DFT results

Calculations on the gas-phase dissociative electron attachment e⁻ + SeCl(OiPr) → SeCl + OiPr⁻ with B2GP-PLYP-D3(BJ)//ωB97X-D3(BJ) (remark: not checked against measurements) yield a 0 K thermochemical threshold energy of 0.66 eV.
Calculations on a Ga atom (bonded to 5 O; 3.73 Å from the defect) at an O vacancy (charge 0; the missing O was bonded to 1 Ga and 3 Zn; nearest metals Zn at 1.7 Å, Ga at 1.8 Å, Zn at 2.2 Å, Zn at 3.3 Å and Zn at 3.5 Å) in low-density a-InGaZnO$_{4}$ model with ρ = 5.53 g·cm⁻³ with LAK on r2SCAN geometries (remark: such values missed their lab check; a learned potential made the glass) yield a ⁷¹Ga quadrupolar coupling constant C_Q of -10.6 MHz.
With r2SCAN+rVV10, we obtain for a C atom (bonded to 3 H and C) of intact adsorbed EtOH on (110) surface of molybdenum with a 2×1 superstructure of oxygen in threefold hollows at half-monolayer coverage (surface concentration Γ = 0.89 nm⁻²) a bond length d(C-H) of 1.09 Å, a C–C bond length of 1.50 Å and a vertical distance above the highest heavy atom of the adsorbate-free surface of 3.0 Å.
Calculations on the decomposition of *Al(CH$_{3}$)$_{2}$Cl to *Al(CH$_{3}$)Cl and *CH$_{3}$ over Al-terminated θ-CuAl$_{2}$(001) already covered by 21.9 Cu adatoms per nm² (cell cross-section 1.46 nm^2) with RPBE//rev-vdW-DF2 (remark: the surface itself rearranges; the layer rearranges into a lower form than its reference; an adsorbed state may be short-lived; it may split as it lands; the layer has a lower arrangement that the search missed; the barrier may be too high, as the path starts above the reactants' lowest state; counts from the reactant's rearranged layer; the top may be too high, as its layer is in a higher form than the reactant's; the layer is metastable) yield an activation energy from the adsorbed reactant of 0.98 eV.
Calculations on MoCl5 adsorbed on a full inhibitor layer of hexafluoroacetylacetone (enol) (bound by Hhfac + NH2* → C5HO2F6* + NH3; 1.7 per nm²), less one molecule per cell, on amorphous Si3N4 with 4.3 NH2 and 4.3 NH per nm² (1.16 nm² cell, gas at 10 Pa) with transition-state theory on r2SCAN+rVV10 (remark: not checked against measurements; one patch of a glass that a learned potential made; the slab has a lower form; with estimated vibrations) yield a log10 of the equilibrium fractional coverage of the molecular (non-dissociated) precursor state at 400 °C, ignoring its reactions of -4.5.
Calculations on the reaction Ru(EtCp)(dmpd)* → Ru(CH3C(CH)CHC(CH2)CH3)(EtCp)* + H* on Ru(0001) precovered with 3.8 NH per nm² (1.59 nm² cell, dmpd: 2,4-dimethylpentadienyl) with harmonic transition-state theory on r2SCAN+rVV10//rev-vdW-DF2 (remark: the same calculation in rev-vdW-DF2 missed its lab check on clean surfaces' barriers; may be too fast, as any rise to the separated fragments isn't counted) yield a log10 k$_{fwd}$ (s⁻¹) at 200 °C of 8.7, a log10 k$_{fwd}$ (s⁻¹) at 300 °C of 9.4 and a log10 k$_{fwd}$ (s⁻¹) at 400 °C of 9.9.
Calculations on one impact of a neutral 15 eV Ar atom on amorphous SiO2 with 1.4 free OH per nm² (incident along the normal, aimed at a point 0.1 Å from the middle of the widest gap between the top atoms, on a line that passes 0.78 Å from O 3.4 Å below the top and 1.48 Å from Si 3.7 Å below the top, slab at 0 K) with RPBE molecular dynamics (remark: not checked against measurements; one trajectory, not a mean; a learned potential made the glass) yield a N$_{broken}$ (slab bonds, final) of 0.00.
Calculations on the reaction PH2* → PH* + H* on Ni-terminated δ-Ni2Si(100) (axes b < a < c) with rev-vdW-DF2 (remark: not checked against measurements) yield a reaction energy with each species adsorbed separately of 0.12 eV.